- RhSi (rhodium silicide) (space group Pnma), vacancy-mediated migration of Mn, on Rh's site, paired with a vacancy of Rh, axes b < a < c, rich limits set by the pure elements or spontaneous vacancies, ignoring other compounds: optB86b-vdW on r²SCAN geometries (remark: the same calculation in r2SCAN missed its lab check; an upper bound; diffusion in real samples may be far faster) activation energy of diffusion with equilibrium vacancies, Rh-rich 5.28 eV, activation energy of diffusion with equilibrium vacancies, Si-rich 3.71 eV
- gaseous C6F12O, name: perfluoro(2-methyl-3-pentanone): G0W0@ωB97X-D3(BJ)//ωB97X-D3(BJ) (remark: not checked against measurements) negative of the energy of occupied level 19 relative to vacuum, counted from the highest, degenerate levels grouped 24.4 eV, negative of the energy of occupied level 20 relative to vacuum, counted from the highest, degenerate levels grouped 24.9 eV, negative of the energy of occupied level 21 relative to vacuum, counted from the highest, degenerate levels grouped 26.6 eV, negative of the energy of occupied level 22 relative to vacuum, counted from the highest, degenerate levels grouped 27.6 eV, negative of the energy of occupied level 23 relative to vacuum, counted from the highest, degenerate levels grouped 34.8 eV, negative of the energy of occupied level 24 relative to vacuum, counted from the highest, degenerate levels grouped 39.2 eV
- In-Ga-O in the amorphous phase (In:Ga at. ratio 1:5), O atom (bonded to 1 In and 2 Ga; 3.25 Å from the defect) at an O vacancy holding one H (charge -1; as H on metal; the missing O was bonded to 1 In and 2 Ga; nearest metals Ga at 1.8 Å, In at 2.1 Å, Ga at 2.1 Å, Ga at 3.4 Å and Ga at 3.6 Å): r²SCAN (remark: not checked against measurements; a learned potential made the glass; metals trap two of the electrons, and in HSE06 such forms are almost never as stable as charge +1; without the cell's charged background, about 0.2 eV higher per unit of positive charge; with the core hole its sign may differ) initial-state ΔBE(O 1s) vs. the O mean in the defect-free film -0.56 eV, O 1s binding energy shift in the initial-state approximation, relative to the same atom without the defect 0.19 eV
- pristine GaN (10-10) facet, surface N atom (bonded to 3 Ga, and to Si of the adsorbate; 0.2 Å above the adsorbate-free surface's top heavy atom) beside reacted SiHCl3 (split into Cl2HSi (on Ga and N) and Cl (on Ga)), coverage 1.01 per nm²: PBEsol ΔSCF on r²SCAN+rVV10 geometries (remark: its lab check passed, but had no case like this; other products may be lower) N 1s core ionization energy (relative to the vacuum level of the surface with no adsorbate, calibrated using one experimental peak) 402.88 eV, N 1s binding energy shift relative to the substrate peak 0.80 eV
- wurtzite ZnO (space group P63mc), vacancy of O next to a vacancy of Zn, net spin 1 μB at charge +1 and 0 μB at charge 0: HSE (remark: such values missed their lab check) reorganisation energy λ for q = +1, starting at the q = 0 equilibrium geometry 0.54 eV, HR factor, q = +1, starting at the q = 0 geometry 17, effective vibrational quantum ħΩ at charge +1 along the generalized coordinate Q between charge states +1 and 0 23 meV, reorganisation energy λ for q = 0, starting at the q = +1 equilibrium geometry 0.87 eV, HR factor, q = 0, starting at the q = +1 geometry 25, effective vibrational quantum ħΩ at charge 0 along the generalized coordinate Q between charge states +1 and 0 29 meV
- amorphous InGaZnO4 with 6.9 OH per nm², band of the bend of OH bonded to Ga and In (the higher in wavenumber of 2 such; one mode per cell) at the reacting site before the step O-H* + HfCl4 → O-HfCl3* + HCl, 1.2 nm² cell: r²SCAN+rVV10 (remark: not checked against measurements; one small patch, and a learned potential made the glass) IIR per cell (E ⊥ surface) 8.0 km/mol
- cubic Y2O3 (space group Ia-3), F on O's site next to N on O's site, charge +1, spin 1/2, about C1 symmetry, nucleus: O with 4 Y at 2.25 to 2.36 Å, 2.99 Å from the atom with the most spin: PBEsol on HSE06 geometries isotropic hyperfine interaction with the oxygen-17 nucleus -2.11 MHz, anisotropic part b of the ¹⁷O hyperfine interaction (A∥ = a_iso + 2b) -3.68 MHz, ¹⁷O CQ -0.57 MHz, Voronoi spin population of the atom 0.022 electrons
- Si₃H₈* dissociation to SiH₃SiH₂* and SiH₃* on the Si-terminated NbSi₂(10-12) surface at a precoverage of 16.9 Nb nm⁻², 1.53 nm² cell: harmonic transition-state theory on r²SCAN+rVV10//rev-vdW-DF2 (remark: the same calculation in rev-vdW-DF2 missed its lab check on clean surfaces' barriers; the surface itself rearranges; the layer rearranges into a lower form than its reference; an adsorbed state may be short-lived; the layer is metastable; only an estimate, as no saddle converged; may be too fast, as any rise to the separated fragments isn't counted; a reactant or product has no intact minimum) log10 of the reverse rate coefficient in s⁻¹ per surface site at 300 °C, for unit coverages of the reacting species -12.1